Crystal & Symmetry & Theory & Theoretical band gap [eV] \\
\hline
In$_5$GeS$_4$ & I4/m, tetragonal & r²SCAN & 0.0 \\